Simulation summary

RuCrBaH6 (Cc, monoclinic) was studied in r2SCAN, where its maximal altermagnetic spin-splitting energy equals 0.74 eV, its mean altermagnetic spin-splitting energy ⟨ΔE⟩ equals 0.149 eV and its E(lowest non-altermagnetic order) − E(lowest altermagnetic order) equals 5.5 meV per magnetic atom.
Mn2Br3Cl (P21, monoclinic) was studied in r2SCAN+U+rVV10, where its maximal altermagnetic spin-splitting energy equals 0.26 eV, its mean altermagnetic spin-splitting energy ⟨ΔE⟩ equals 0.055 eV and its E(lowest non-altermagnetic order) − E(lowest altermagnetic order) equals 7.7 meV per magnetic atom.
VThO3 (Pnma, orthorhombic) was studied in r2SCAN+U, where its maximal altermagnetic spin-splitting energy equals 0.08 eV, its mean altermagnetic spin-splitting energy ⟨ΔE⟩ equals 0.007 eV and its E(lowest non-altermagnetic order) − E(lowest altermagnetic order) equals 4.1 meV per magnetic atom.
CuCoO(AsO4) (C2/c) was studied in r2SCAN, where its maximal altermagnetic spin-splitting energy equals 0.40 eV, its mean altermagnetic spin-splitting energy ⟨ΔE⟩ equals 0.060 eV and its E(lowest non-altermagnetic order) − E(lowest altermagnetic order) equals 4.7 meV per magnetic atom.
Within r2SCAN, Fe2CuCsS4 (Cm, monoclinic) is found to have a maximal altermagnetic spin-splitting energy of 0.35 eV, a mean altermagnetic spin-splitting energy ⟨ΔE⟩ of 0.101 eV and an E(lowest non-altermagnetic order) − E(lowest altermagnetic order) of 0.0 meV per magnetic atom.
Within r2SCAN+U, MoGdSr2O6 (P21/c, monoclinic) is found to have a maximal altermagnetic spin-splitting energy of 0.04 eV, a mean altermagnetic spin-splitting energy ⟨ΔE⟩ of 0.014 eV and an E(lowest non-altermagnetic order) − E(lowest altermagnetic order) of -2.0 meV per magnetic atom.
Mn2CoCs2Te4 (P4222, tetragonal) was studied in r2SCAN+rVV10, where its maximal altermagnetic spin-splitting energy equals 0.21 eV, its mean altermagnetic spin-splitting energy ⟨ΔE⟩ equals 0.042 eV and its E(lowest non-altermagnetic order) − E(lowest altermagnetic order) equals 0.6 meV per magnetic atom.
Within r2SCAN, FeO (C2/c, monoclinic) is found to have a maximal altermagnetic spin-splitting energy of 1.93 eV, a mean altermagnetic spin-splitting energy ⟨ΔE⟩ of 0.731 eV and an E(lowest non-altermagnetic order) − E(lowest altermagnetic order) of 45.0 meV per magnetic atom.
FeCuSe2 (Fmm2, orthorhombic) was studied in r2SCAN, where its maximal altermagnetic spin-splitting energy equals 0.32 eV, its mean altermagnetic spin-splitting energy ⟨ΔE⟩ equals 0.066 eV and its E(lowest non-altermagnetic order) − E(lowest altermagnetic order) equals 23.3 meV per magnetic atom.
Within r2SCAN+rVV10, TaMn2As2F3 (Cm, monoclinic) is found to have a maximal altermagnetic spin-splitting energy of 0.20 eV, a mean altermagnetic spin-splitting energy ⟨ΔE⟩ of 0.052 eV and an E(lowest non-altermagnetic order) − E(lowest altermagnetic order) of 3.9 meV per magnetic atom.
Within r2SCAN+U, CrCa2SbO6 (P21/m, monoclinic) is found to have a maximal altermagnetic spin-splitting energy of 0.05 eV, a mean altermagnetic spin-splitting energy ⟨ΔE⟩ of 0.008 eV and an E(lowest non-altermagnetic order) − E(lowest altermagnetic order) of 1.1 meV per magnetic atom.
Within r2SCAN+U, Ni2CaNaF7 (Imma, orthorhombic) is found to have a maximal altermagnetic spin-splitting energy of 0.13 eV, a mean altermagnetic spin-splitting energy ⟨ΔE⟩ of 0.028 eV and an E(lowest non-altermagnetic order) − E(lowest altermagnetic order) of 0.3 meV per magnetic atom.
Within r2SCAN+rVV10, KMn2AsS (I4mm) is found to have a maximal altermagnetic spin-splitting energy of 0.82 eV, a mean altermagnetic spin-splitting energy ⟨ΔE⟩ of 0.358 eV and an E(lowest non-altermagnetic order) − E(lowest altermagnetic order) of 3.6 meV per magnetic atom.
Within r2SCAN, MnBaO2 (P41212, tetragonal) is found to have a maximal altermagnetic spin-splitting energy of 0.08 eV, a mean altermagnetic spin-splitting energy ⟨ΔE⟩ of 0.011 eV and an E(lowest non-altermagnetic order) − E(lowest altermagnetic order) of 3.4 meV per magnetic atom.
Within r2SCAN, natrochalcite (Cu2NaH3S2O10) is found to have a maximal altermagnetic spin-splitting energy of 0.17 eV, a mean altermagnetic spin-splitting energy ⟨ΔE⟩ of 0.033 eV and an E(lowest non-altermagnetic order) − E(lowest altermagnetic order) of 0.2 meV per magnetic atom.
NaCoO2 (Pna21) was studied in r2SCAN, where its maximal altermagnetic spin-splitting energy equals 0.09 eV, its mean altermagnetic spin-splitting energy ⟨ΔE⟩ equals 0.022 eV and its E(lowest non-altermagnetic order) − E(lowest altermagnetic order) equals 115.8 meV per magnetic atom.
Within r2SCAN+U, MnSbO2F (Cc) is found to have a maximal altermagnetic spin-splitting energy of 0.17 eV and an E(lowest non-altermagnetic order) − E(lowest altermagnetic order) of 5.9 meV per magnetic atom.
Within r2SCAN+U, CrBrF2 (I41/amd, tetragonal) is found to have a maximal altermagnetic spin-splitting energy of 0.29 eV, a mean altermagnetic spin-splitting energy ⟨ΔE⟩ of 0.040 eV and an E(lowest non-altermagnetic order) − E(lowest altermagnetic order) of 21.1 meV per magnetic atom.
Within r2SCAN, CuNiTe2O6 (P21/c, monoclinic) is found to have a maximal altermagnetic spin-splitting energy of 0.21 eV, a mean altermagnetic spin-splitting energy ⟨ΔE⟩ of 0.030 eV and an E(lowest non-altermagnetic order) − E(lowest altermagnetic order) of 0.3 meV per magnetic atom.
Fe2KF6 (Imma, orthorhombic) was studied in r2SCAN+U, where its maximal altermagnetic spin-splitting energy equals 0.06 eV, its mean altermagnetic spin-splitting energy ⟨ΔE⟩ equals 0.018 eV and its E(lowest non-altermagnetic order) − E(lowest altermagnetic order) equals 0.3 meV per magnetic atom.
TcClF3 (P-4n2, tetragonal) was studied in r2SCAN, where its maximal altermagnetic spin-splitting energy equals 0.23 eV, its mean altermagnetic spin-splitting energy ⟨ΔE⟩ equals 0.038 eV and its E(lowest non-altermagnetic order) − E(lowest altermagnetic order) equals 0.7 meV per magnetic atom.
Co4I3Br3Cl2 (P2, monoclinic) was studied in r2SCAN+U+rVV10, where its maximal altermagnetic spin-splitting energy equals 0.23 eV, its mean altermagnetic spin-splitting energy ⟨ΔE⟩ equals 0.046 eV and its E(lowest non-altermagnetic order) − E(lowest altermagnetic order) equals 5.7 meV per magnetic atom.
Pd2(OH)F3 (P21) was studied in r2SCAN, where its maximal altermagnetic spin-splitting energy equals 0.23 eV, its mean altermagnetic spin-splitting energy ⟨ΔE⟩ equals 0.023 eV and its E(lowest non-altermagnetic order) − E(lowest altermagnetic order) equals 16.9 meV per magnetic atom.
Within r2SCAN+U, FeAsO4 (I41md, tetragonal) is found to have a maximal altermagnetic spin-splitting energy of 0.69 eV, a mean altermagnetic spin-splitting energy ⟨ΔE⟩ of 0.140 eV and an E(lowest non-altermagnetic order) − E(lowest altermagnetic order) of 8.0 meV per magnetic atom.